{"compound": "Ag", "space_group": "Fm-3m", "system": "Cr on Ag's site", "method": "DFT-PBEsol", "remark": "this method missed its lab check", "ΔEf at a hydrostatic volume change ΔV/V0 = -1.5% [meV]": -12, "ΔEf at a hydrostatic volume change ΔV/V0 = +1.5% [meV]": 11, "ΔEf at -2% biaxial strain in the (111) plane [meV]": -9, "ΔEf at +2% biaxial strain in the (111) plane [meV]": 27, "ΔEf at -1% strain under uniaxial stress along [100] [meV]": 0, "ΔEf at +1% strain under uniaxial stress along [100] [meV]": 2}
{"compound": "wurtzite AlN", "space_group": "P63mc", "system": "interstitial N next to interstitial N, in its lowest form at each charge", "method": "DFT-HSE06", "remark": "not checked against measurements", "formation energy relative to the unstrained crystal at -1.5% hydrostatic volume strain, charge +2, Fermi energy at the valence band edge [meV]": 371, "formation energy relative to the unstrained crystal at +1.5% hydrostatic volume strain, charge +2, Fermi energy at the valence band edge [meV]": -358, "E_form(ε_biax = -2%) − E_form(ε_biax = 0), (001) plane, q = +2, EF = EV [meV]": 768, "E_form(ε_biax = +2%) − E_form(ε_biax = 0), (001) plane, q = +2, EF = EV [meV]": -696, "formation energy at -1% strain under [100] uniaxial stress relative to the unstrained crystal, charge state +2, energetically most favourable orientation, Fermi level at the valence band maximum [meV]": 9, "formation energy at +1% strain under [100] uniaxial stress relative to the unstrained crystal, charge state +2, energetically most favourable orientation, Fermi level at the valence band maximum [meV]": -178}
{"compound": "bcc W", "system": "substitutional rhenium dopant (ReW)", "method": "DFT-PBEsol", "remark": "this method missed its lab check", "ΔEf at a hydrostatic volume change ΔV/V0 = -1.5% [meV]": -33, "ΔEf at a hydrostatic volume change ΔV/V0 = +1.5% [meV]": 32, "ΔEf at -2% biaxial strain in the (110) plane [meV]": -57, "ΔEf at +2% biaxial strain in the (110) plane [meV]": 47, "ΔEf at -1% strain under uniaxial stress along [100] [meV]": -12, "ΔEf at +1% strain under uniaxial stress along [100] [meV]": 7}
{"compound": "β-Si3N4", "space_group": "#176", "system": "defect pair of phosphorus on the silicon site and phosphorus on the silicon site (PSi–PSi), minimum-energy configuration at every charge state", "method": "DFT-HSE06", "remark": "not checked against measurements", "formation energy relative to the unstrained crystal at -1.5% hydrostatic volume strain, defect charge 0 [meV]": -43, "formation energy relative to the unstrained crystal at +1.5% hydrostatic volume strain, defect charge 0 [meV]": 30, "formation enthalpy change of the defect in charge state 0 with -2% equibiaxial strain in the (001) plane [meV]": 124, "formation enthalpy change of the defect in charge state 0 with +2% equibiaxial strain in the (001) plane [meV]": -226, "strain-induced shift in formation energy for the lowest-energy defect orientation, uniaxial stress along [100], -1% strain, q = 0 [meV]": -17, "strain-induced shift in formation energy for the lowest-energy defect orientation, uniaxial stress along [100], +1% strain, q = 0 [meV]": -45}
{"compound": "L12 Al3Sc", "space_group": "#221", "system": "indium on the aluminum site (InAl)", "method": "DFT-PBEsol", "remark": "not checked against measurements", "ΔEf at a hydrostatic volume change ΔV/V0 = -1.5% [meV]": 57, "ΔEf at a hydrostatic volume change ΔV/V0 = +1.5% [meV]": -55, "ΔEf at -2% biaxial strain in the (001) plane, lowest-energy defect orientation [meV]": 113, "ΔEf at +2% biaxial strain in the (001) plane, lowest-energy defect orientation [meV]": -124, "ΔE_form (-1% strain, uniaxial stress ∥ [100], most stable orientation) [meV]": 18, "ΔE_form (+1% strain, uniaxial stress ∥ [100], most stable orientation) [meV]": -26}
{"compound": "Mo", "space_group": "Im-3m", "system": "Ag on Mo's site", "method": "DFT-PBEsol", "remark": "this method missed its lab check", "ΔEf at a hydrostatic volume change ΔV/V0 = -1.5% [meV]": 27, "ΔEf at a hydrostatic volume change ΔV/V0 = +1.5% [meV]": -31, "ΔEf at -2% biaxial strain in the (110) plane [meV]": 36, "ΔEf at +2% biaxial strain in the (110) plane [meV]": -52, "ΔEf at -1% strain under uniaxial stress along [100] [meV]": 2, "ΔEf at +1% strain under uniaxial stress along [100] [meV]": -17}
{"compound": "rock-salt TiN", "space_group": "#225", "system": "yttrium on the titanium site (YTi)", "method": "DFT-PBEsol", "remark": "not checked against measurements", "ΔEf at a hydrostatic volume change ΔV/V0 = -1.5% [meV]": 260, "ΔEf at a hydrostatic volume change ΔV/V0 = +1.5% [meV]": -253, "ΔEf at -2% biaxial strain in the (001) plane [meV]": 588, "ΔEf at +2% biaxial strain in the (001) plane [meV]": -511, "ΔEf at -1% strain under uniaxial stress along [100] [meV]": 119, "ΔEf at +1% strain under uniaxial stress along [100] [meV]": -109}
{"compound": "InGaZnO4", "space_group": "P2/m", "system": "Nb on Ga's site, with its cations ordered, in its lowest form at each charge", "method": "DFT-HSE06", "remark": "not checked against measurements", "formation energy relative to the unstrained crystal at -1.5% hydrostatic volume strain, charge +2, Fermi energy at the valence band edge [meV]": 199, "formation energy relative to the unstrained crystal at +1.5% hydrostatic volume strain, charge +2, Fermi energy at the valence band edge [meV]": -192, "E_form(ε_biax = -2%) − E_form(ε_biax = 0), (001) plane, q = +2, EF = EV [meV]": -179, "E_form(ε_biax = +2%) − E_form(ε_biax = 0), (001) plane, q = +2, EF = EV [meV]": 192, "ΔE^f (q = +2, EF = Ev, σ ∥ [100], ε = -1%) [meV]": -16, "ΔE^f (q = +2, EF = Ev, σ ∥ [100], ε = +1%) [meV]": 13}
{"compound": "Ta", "space_group": "#229", "system": "substitutional antimony dopant (SbTa)", "method": "DFT-PBEsol", "remark": "this method missed its lab check", "ΔEf at a hydrostatic volume change ΔV/V0 = -1.5% [meV]": 54, "ΔEf at a hydrostatic volume change ΔV/V0 = +1.5% [meV]": -55, "ΔEf at -2% biaxial strain in the (110) plane [meV]": 56, "ΔEf at +2% biaxial strain in the (110) plane [meV]": -76, "ΔEf at -1% strain under uniaxial stress along [100] [meV]": 7, "ΔEf at +1% strain under uniaxial stress along [100] [meV]": -12}
{"compound": "diamond cubic Si", "space_group": "Fd-3m", "system": "Ga on Si's site next to interstitial C, in its lowest form at each charge", "method": "DFT-HSE06", "formation energy relative to the unstrained crystal at -1.5% hydrostatic volume strain, defect charge 0 [meV]": 102, "formation energy relative to the unstrained crystal at +1.5% hydrostatic volume strain, defect charge 0 [meV]": -101, "formation energy relative to the unstrained crystal at -2% biaxial strain in the (001) plane, most stable orientation, defect charge 0 [meV]": -142, "formation energy relative to the unstrained crystal at +2% biaxial strain in the (001) plane, most stable orientation, defect charge 0 [meV]": -333, "strain-induced shift in formation energy for the lowest-energy defect orientation, uniaxial stress along [110], -1% strain, q = 0 [meV]": -101, "strain-induced shift in formation energy for the lowest-energy defect orientation, uniaxial stress along [110], +1% strain, q = 0 [meV]": -79}
{"compound": "monoclinic HfO2", "system": "arsenic on the hafnium site (AsHf), minimum-energy configuration at every charge state", "method": "DFT-HSE06", "remark": "not checked against measurements", "formation energy relative to the unstrained crystal at -1.5% hydrostatic volume strain, charge -1, Fermi energy at the valence band edge [meV]": 132, "formation energy relative to the unstrained crystal at +1.5% hydrostatic volume strain, charge -1, Fermi energy at the valence band edge [meV]": -114, "E_form(ε_biax = -2%) − E_form(ε_biax = 0), (001) plane, q = -1, EF = EV [meV]": 173, "E_form(ε_biax = +2%) − E_form(ε_biax = 0), (001) plane, q = -1, EF = EV [meV]": -208, "ΔE^f (q = -1, EF = Ev, σ ∥ [100], ε = -1%) [meV]": 90, "ΔE^f (q = -1, EF = Ev, σ ∥ [100], ε = +1%) [meV]": -92}
{"compound": "diamond-cubic Ge", "system": "substitutional magnesium dopant (MgGe), minimum-energy configuration at every charge state", "method": "DFT-HSE06", "formation energy relative to the unstrained crystal at -1.5% hydrostatic volume strain, charge -1, Fermi energy at the valence band edge [meV]": 77, "formation energy relative to the unstrained crystal at +1.5% hydrostatic volume strain, charge -1, Fermi energy at the valence band edge [meV]": -78, "formation energy relative to the unstrained crystal at -2% biaxial strain in the (001) plane, most stable orientation, defect charge -1, Fermi energy at the valence band edge [meV]": -36, "formation energy relative to the unstrained crystal at +2% biaxial strain in the (001) plane, most stable orientation, defect charge -1, Fermi energy at the valence band edge [meV]": -368, "formation energy at -1% strain under [110] uniaxial stress relative to the unstrained crystal, charge state -1, energetically most favourable orientation, Fermi level at the valence band maximum [meV]": -73, "formation energy at +1% strain under [110] uniaxial stress relative to the unstrained crystal, charge state -1, energetically most favourable orientation, Fermi level at the valence band maximum [meV]": -100}
{"compound": "beta-Ga2O3", "space_group": "#12", "system": "defect pair of fluorine on the oxygen site and a gallium vacancy (FO–VGa), minimum-energy configuration at every charge state", "method": "DFT-HSE06", "remark": "the supercell may bias an open shell's anisotropy; not checked against measurements", "formation energy relative to the unstrained crystal at -1.5% hydrostatic volume strain, defect charge 0 [meV]": -22, "formation energy relative to the unstrained crystal at +1.5% hydrostatic volume strain, defect charge 0 [meV]": 6, "formation enthalpy change of the defect in charge state 0 with -2% equibiaxial strain in the (001) plane [meV]": -190, "formation enthalpy change of the defect in charge state 0 with +2% equibiaxial strain in the (001) plane [meV]": 148, "change in defect formation energy at -1% strain under uniaxial stress along [100], charge state 0 [meV]": 26, "change in defect formation energy at +1% strain under uniaxial stress along [100], charge state 0 [meV]": -25}
{"compound": "alpha-MoSi2", "system": "zirconium on the molybdenum site (ZrMo)", "method": "DFT-PBEsol", "remark": "not checked against measurements", "ΔEf at a hydrostatic volume change ΔV/V0 = -1.5% [meV]": 161, "ΔEf at a hydrostatic volume change ΔV/V0 = +1.5% [meV]": -159, "ΔEf at -2% biaxial strain in the (001) plane [meV]": 208, "ΔEf at +2% biaxial strain in the (001) plane [meV]": -227, "ΔEf at -1% strain under uniaxial stress along [100] [meV]": 24, "ΔEf at +1% strain under uniaxial stress along [100] [meV]": -54}
{"compound": "4H-SiC", "system": "defect pair of antisite carbon on the silicon sublattice and fluorine on the carbon site (CSi–FC), minimum-energy configuration at every charge state", "method": "DFT-HSE06", "remark": "not checked against measurements", "formation energy relative to the unstrained crystal at -1.5% hydrostatic volume strain, charge +2, Fermi energy at the valence band edge [meV]": -84, "formation energy relative to the unstrained crystal at +1.5% hydrostatic volume strain, charge +2, Fermi energy at the valence band edge [meV]": 77, "E_form(ε_biax = -2%) − E_form(ε_biax = 0), (001) plane, q = +2, EF = EV [meV]": -4, "E_form(ε_biax = +2%) − E_form(ε_biax = 0), (001) plane, q = +2, EF = EV [meV]": 258, "formation energy at -1% strain under [100] uniaxial stress relative to the unstrained crystal, charge state +2, energetically most favourable orientation, Fermi level at the valence band maximum [meV]": -1, "formation energy at +1% strain under [100] uniaxial stress relative to the unstrained crystal, charge state +2, energetically most favourable orientation, Fermi level at the valence band maximum [meV]": 36}
{"compound": "B2 RuAl", "space_group": "#221", "system": "palladium on the ruthenium site (PdRu)", "method": "DFT-PBEsol", "remark": "not checked against measurements", "ΔEf at a hydrostatic volume change ΔV/V0 = -1.5% [meV]": 18, "ΔEf at a hydrostatic volume change ΔV/V0 = +1.5% [meV]": -19, "ΔEf at -2% biaxial strain in the (001) plane [meV]": 31, "ΔEf at +2% biaxial strain in the (001) plane [meV]": -17, "ΔEf at -1% strain under uniaxial stress along [100] [meV]": 5, "ΔEf at +1% strain under uniaxial stress along [100] [meV]": -4}
{"compound": "C", "space_group": "Fd-3m", "system": "B on C's site next to a vacancy of C, in its lowest form at each charge", "method": "DFT-HSE06", "formation energy relative to the unstrained crystal at -1.5% hydrostatic volume strain, charge -1, Fermi energy at the valence band edge [meV]": 45, "formation energy relative to the unstrained crystal at +1.5% hydrostatic volume strain, charge -1, Fermi energy at the valence band edge [meV]": -58, "formation energy relative to the unstrained crystal at -2% biaxial strain in the (001) plane, most stable orientation, defect charge -1, Fermi energy at the valence band edge [meV]": -118, "formation energy relative to the unstrained crystal at +2% biaxial strain in the (001) plane, most stable orientation, defect charge -1, Fermi energy at the valence band edge [meV]": -452, "formation energy at -1% strain under [110] uniaxial stress relative to the unstrained crystal, charge state -1, energetically most favourable orientation, Fermi level at the valence band maximum [meV]": -99, "formation energy at +1% strain under [110] uniaxial stress relative to the unstrained crystal, charge state -1, energetically most favourable orientation, Fermi level at the valence band maximum [meV]": -159}
{"compound": "rutile GeO2", "system": "silver on the germanium site (AgGe), minimum-energy configuration at every charge state", "method": "DFT-HSE06", "remark": "not checked against measurements", "formation energy relative to the unstrained crystal at -1.5% hydrostatic volume strain, charge +1, Fermi energy at the valence band edge [meV]": 118, "formation energy relative to the unstrained crystal at +1.5% hydrostatic volume strain, charge +1, Fermi energy at the valence band edge [meV]": -116, "E_form(ε_biax = -2%) − E_form(ε_biax = 0), (001) plane, q = +1, EF = EV [meV]": 133, "E_form(ε_biax = +2%) − E_form(ε_biax = 0), (001) plane, q = +1, EF = EV [meV]": -121, "ΔE^f (q = +1, EF = Ev, σ ∥ [100], ε = -1%) [meV]": 8, "ΔE^f (q = +1, EF = Ev, σ ∥ [100], ε = +1%) [meV]": -26}
{"compound": "Hf1 O4 Si1", "space_group": "#141", "system": "titanium on the hafnium site (TiHf), minimum-energy configuration at every charge state", "method": "DFT-HSE06", "remark": "not checked against measurements", "formation energy relative to the unstrained crystal at -1.5% hydrostatic volume strain, defect charge 0 [meV]": -155, "formation energy relative to the unstrained crystal at +1.5% hydrostatic volume strain, defect charge 0 [meV]": 145, "formation enthalpy change of the defect in charge state 0 with -2% equibiaxial strain in the (001) plane [meV]": -355, "formation enthalpy change of the defect in charge state 0 with +2% equibiaxial strain in the (001) plane [meV]": 247, "strain-induced shift in formation energy for the lowest-energy defect orientation, uniaxial stress along [100], -1% strain, q = 0 [meV]": -78, "strain-induced shift in formation energy for the lowest-energy defect orientation, uniaxial stress along [100], +1% strain, q = 0 [meV]": 66}
{"compound": "bixbyite In2O3", "space_group": "Ia-3", "system": "interstitial N, in its lowest form at each charge", "method": "DFT-HSE06", "remark": "the supercell may bias an open shell's anisotropy; not checked against measurements", "formation energy relative to the unstrained crystal at -1.5% hydrostatic volume strain, charge +1, Fermi energy at the valence band edge [meV]": 172, "formation energy relative to the unstrained crystal at +1.5% hydrostatic volume strain, charge +1, Fermi energy at the valence band edge [meV]": -168, "formation energy relative to the unstrained crystal at -2% biaxial strain in the (001) plane, most stable orientation, defect charge +1, Fermi energy at the valence band edge [meV]": 216, "formation energy relative to the unstrained crystal at +2% biaxial strain in the (001) plane, most stable orientation, defect charge +1, Fermi energy at the valence band edge [meV]": -244, "formation energy at -1% strain under [110] uniaxial stress relative to the unstrained crystal, charge state +1, energetically most favourable orientation, Fermi level at the valence band maximum [meV]": 6, "formation energy at +1% strain under [110] uniaxial stress relative to the unstrained crystal, charge state +1, energetically most favourable orientation, Fermi level at the valence band maximum [meV]": -86}
{"compound": "theta-Al2O3", "system": "hafnium on the aluminum site (HfAl), minimum-energy configuration at every charge state", "method": "DFT-HSE06", "remark": "not checked against measurements", "formation energy relative to the unstrained crystal at -1.5% hydrostatic volume strain, charge +1, Fermi energy at the valence band edge [meV]": 213, "formation energy relative to the unstrained crystal at +1.5% hydrostatic volume strain, charge +1, Fermi energy at the valence band edge [meV]": -208, "E_form(ε_biax = -2%) − E_form(ε_biax = 0), (001) plane, q = +1, EF = EV [meV]": 435, "E_form(ε_biax = +2%) − E_form(ε_biax = 0), (001) plane, q = +1, EF = EV [meV]": -442, "ΔE^f (q = +1, EF = Ev, σ ∥ [100], ε = -1%) [meV]": 49, "ΔE^f (q = +1, EF = Ev, σ ∥ [100], ε = +1%) [meV]": -51}
{"compound": "rhombohedral LaAlO3", "space_group": "#167", "system": "magnesium on the aluminum site (MgAl), minimum-energy configuration at every charge state", "method": "DFT-HSE06", "remark": "rough, as the host's stress is far from linear; the supercell may bias an open shell's anisotropy; not checked against measurements", "formation energy relative to the unstrained crystal at -1.5% hydrostatic volume strain, defect charge 0 [meV]": 146, "formation energy relative to the unstrained crystal at +1.5% hydrostatic volume strain, defect charge 0 [meV]": -147, "formation enthalpy change of the defect in charge state 0 with +2% equibiaxial strain in the (001) plane [meV]": -423, "strain-induced shift in formation energy for the lowest-energy defect orientation, uniaxial stress along [100], -1% strain, q = 0 [meV]": 50, "strain-induced shift in formation energy for the lowest-energy defect orientation, uniaxial stress along [100], +1% strain, q = 0 [meV]": -43}
{"compound": "Rh", "space_group": "#225", "system": "substitutional ruthenium dopant (RuRh)", "method": "DFT-PBEsol", "remark": "this method missed its lab check", "ΔEf at a hydrostatic volume change ΔV/V0 = -1.5% [meV]": -5, "ΔEf at a hydrostatic volume change ΔV/V0 = +1.5% [meV]": 6, "ΔEf at -2% biaxial strain in the (111) plane [meV]": -6, "ΔEf at +2% biaxial strain in the (111) plane [meV]": 14, "ΔEf at -1% strain under uniaxial stress along [100] [meV]": -1, "ΔEf at +1% strain under uniaxial stress along [100] [meV]": 2}
{"compound": "zinc-blende GaP", "space_group": "#216", "system": "germanium on the phosphorus site (GeP), minimum-energy configuration at every charge state", "method": "DFT-HSE06", "remark": "not checked against measurements", "formation energy relative to the unstrained crystal at -1.5% hydrostatic volume strain, charge -1, Fermi energy at the valence band edge [meV]": 50, "formation energy relative to the unstrained crystal at +1.5% hydrostatic volume strain, charge -1, Fermi energy at the valence band edge [meV]": -51, "formation energy relative to the unstrained crystal at -2% biaxial strain in the (001) plane, most stable orientation, defect charge -1, Fermi energy at the valence band edge [meV]": -6, "formation energy relative to the unstrained crystal at +2% biaxial strain in the (001) plane, most stable orientation, defect charge -1, Fermi energy at the valence band edge [meV]": -215, "formation energy at -1% strain under [110] uniaxial stress relative to the unstrained crystal, charge state -1, energetically most favourable orientation, Fermi level at the valence band maximum [meV]": -42, "formation energy at +1% strain under [110] uniaxial stress relative to the unstrained crystal, charge state -1, energetically most favourable orientation, Fermi level at the valence band maximum [meV]": -53}